First-principles data

1. cubic RuTi in Pm-3m, Zr-for-Ru substitution, chemical potentials bounded by the elemental phases or spontaneous vacancy formation, competing compounds not considered: PBEsol on r²SCAN geometries (remark: not checked against measurements; may not be converged with the cell's size) solution energy (Ru-rich, Zr from bulk Zr) 2.60 eV, solution energy (Ti-rich, Zr from bulk Zr) 1.10 eV